ordered Mg0.25Zn0.75Se (space group P-43m, cubic), Ag-for-Mg substitution, ordered alloy; r2SCAN with HSE06 band edges + a polaron self-interaction correction (remark: less sure for a partly filled d or f shell; may be too deep; the host's gap may be too narrow; this method missed its lab check); (0/−) CTL above the VBM: 0.93 eV; (0/−) CTL below the CBM: 1.71 eV
zinc-blende CdTe, Bi-for-Cd substitution, minimum-energy configuration at every charge state; r2SCAN meta-GGA (remark: not checked against measurements); triply degenerate eigenvalue of the elastic dipole tensor (q = +1, E_F = E_v, > 0 for dilatation of the crystal): 6.0 eV
P63mc 4H-SiC with 6.25% Mn occupancy of the C sublattice (3.0×10²¹ cm⁻³), ordered neutral dopant array, h-type site with 4 silicon neighbours, undoped r2SCAN cell, mirror (m) site symmetry, no spin-orbit coupling; TASK on r2SCAN geometries (remark: not checked against measurements; another form is close in energy, and other methods may prefer it); calculated mean energy of the lowest minority-spin impurity band in the gap above the valence band edge: 0.27 eV; calculated bottom of the lowest minority-spin dopant-induced band in the gap, with respect to the VBM: -0.16 eV; calculated lowest spin-minority gap impurity band, upper edge above the VBM: 0.59 eV; filling fraction of the lowest-lying minority-spin impurity band within the gap: 100 %; Mn weight of the lowest minority-spin impurity band in the band gap: 47 %; proportion of the lowest in-gap impurity band localised on the neighbours of Mn (minority spin): 24 %
[Sn(C10H12N2O8)]²⁻ anion in water, roughly trigonal prismatic, singlet, ligand bound by 2 amine N and 4 carboxyl O; ligand, in any protonation state: ethylenediaminetetraacetate; B3LYP-D4/C-PCM with no outer waters; ZPE correction: 619.5 kJ mol⁻¹; coordination number of the Sn center: 6
MgO (space group Fm-3m), Ti on Mg's site next to a vacancy of O, charge -1, spin 3/2, about C4v symmetry, nucleus: O with 6 Mg at 2.09 to 2.13 Å, 4.5 Å from the atom with the most spin, mean of 4 alike; HSE06 hybrid DFT; a_iso(¹⁷O): 1.76 MHz; ¹⁷O anisotropic HFCC A_aniso (A∥ = A_iso + 2A_aniso): 0.14 MHz; e²qQ/h for ¹⁷O: 0.05 MHz; spin-up minus spin-down electron count in the atom's Voronoi cell: -0.003 electrons; spin-up minus spin-down s occupation in the atom's PAW sphere: -0.001 electrons; PAW-sphere p spin population of the atom: -0.001 electrons
monoclinic HfO2 (space group P21/c), Ca on Hf's site next to a vacancy of O, charge +1, spin 1/2, on the O site with 3 Hf at a mean 2.08 Å, about C1 symmetry, nucleus: Hf with 7 O at 2.02 to 2.24 Å, 2.12 Å from the atom with the most spin; r2SCAN on HSE06 geometries (remark: this charge is never the stable one); spin-up minus spin-down electron count in the atom's Voronoi cell: -0.013 electrons
Y diffusion along the Σ5(210)[001] STGB in fcc Rh; DFT (PBEsol) (remark: the same calculation in r2SCAN missed its lab check); ΔE for moving the solute from its most stable bulk Rh site to the segregation site (negative = downhill): -2.07 eV
gaseous P(NHMe)3⁺, doublet, cation of: tris(methylamino)phosphine; ωB97X-D3(BJ); center–ligand internuclear distance R(P–N): 1.637 Å; narrowest N–P–N angle: 108 °; largest N–P–N bond angle: 110 °
oxygen interstitial close to the amorphous HfO2/amorphous Al2O3 interface, 0.9 Å into the amorphous HfO2 from interface 1, bonded to 1 Hf + 1 O at charge +2, bonded to 2 Al + 1 Hf at charge -2; TASK (remark: one site in one model; a metastable level in HSE06; the glass itself may hold the carrier; includes a wider rearrangement of the stack; not converged with the cell's size; its depth differs with its charge; the same calculation in HSE06 missed its lab check); E_t − E_v (+1/-2), a-HfO2: 0.71 eV; E_t − E_v (0/-1), a-HfO2: 0.69 eV
Cu (space group Fm-3m, cubic), kink in a step parallel to the [1-10] direction on the (110) facet, from the unreconstructed (15 17 -3) vicinal surface, kink spacing 7.6 Å, terrace width 9.5 Å; RPBE on rescaled PBEsol geometries (remark: the same calculation in r2SCAN+rVV10 missed its lab check; not converged with the slab's thickness or the k-mesh); estimated mean kink–kink distance for noninteracting thermal kinks at T = 25 °C: 33 nm
protonolysis reaction WO(OH)2F2(g) + H2O(g) → WO(OH)3F(g) + HF(g); transition-state theory with Eckart tunneling on r2SCAN-D4//ωB97X-D3(BJ) (remark: the same calculation in ωB97M-V missed its lab check on rates); log10 k_HPL at 100 °C (k in cm³/molecule/s): -14.5; log10 k_HPL at 200 °C (k in cm³/molecule/s): -14.0; log10 k_HPL at 300 °C (k in cm³/molecule/s): -14.0; log10 k_HPL at 400 °C (k in cm³/molecule/s): -13.9
HfSiO4 (space group I4_1/amd, tetragonal), N–Si defect pair (N(O)–Si(Hf)), charge -1, atom: O with 2 Si at 1.64 to 1.74 Å and 1 Hf at 2.17 Å, 1.7 Å from the defect; PBEsol ΔSCF on r2SCAN geometries (remark: such values missed their lab check); ΔBE(O 1s) vs. defect-free bulk: 0.78 eV
O vacancy with added F near the Al2O3/4H-SiC(0001) interface, 0.8 Å into a-Al2O3 from interface 1 (a-Al2O3 on Si-face (0001) 4H-SiC); r2SCAN meta-GGA (remark: one site in one model; includes a wider rearrangement of the stack; not checked against measurements); energy gain on capture of a free F atom (positive if bound) without change of the charge state 0: 4.43 eV; BE w.r.t. free F atom (positive = bound, midgap E_F in 4H-SiC): 6.30 eV; binding energy with respect to free atomic fluorine for a Fermi level at the 4H-SiC conduction-band edge (positive means favourable): 5.03 eV
C (space group Fd-3m), Y on C's site, net spin 0 μB at charge +1 and 1 μB at charge 0; r2SCAN + one-dimensional multiphonon theory with HSE06 coupling (remark: the spin is unsure; may be a broken-symmetry spin state; from an extrapolated curve; other routes probably dominate; such values missed their lab check badly, and real capture can be far faster); direct non-radiative multiphonon capture cross-section for holes at 300 K, defect initially in charge state 0: 4.8e-21 cm²
amorphous 1:2:1 indium-gallium-zinc oxide, O atom (bonded to 2 In and 1 Ga at 1.85 to 2.12 Å), melt-quench model no. 5, without defects; HSE06 on r2SCAN geometries (remark: such values missed their lab check; a learned potential made the glass); ¹⁷O NMR quadrupolar coupling parameter C_Q: -3.65 MHz
bare θ-TaN(0001), ending in Ta, surface Ta atom (bonded to 3 N, and to O and C of the adsorbate; level with the adsorbate-free surface's top heavy atom; Ta-N 2.22 to 2.27 Å, Ta-adsorbate O 2.09 Å, Ta-adsorbate C 2.36 Å) beside reacted acetic acid (split into C2H3O (on Ta), O (on Ta) and H (on Ta)), adsorption density 1.12 nm⁻²; r2SCAN ΔSCF on r2SCAN+rVV10 geometries (remark: its lab check passed, but had no case like this; the surface is metastable, as it has a lower form; other products may be lower); Ta 4f7/2 binding energy shift relative to the substrate peak: -0.23 eV; Ta 4f7/2 CLS in the initial-state approximation, relative to the substrate peak: 0.16 eV; final-state component of the Ta 4f7/2 CLS (referenced to the substrate line): -0.39 eV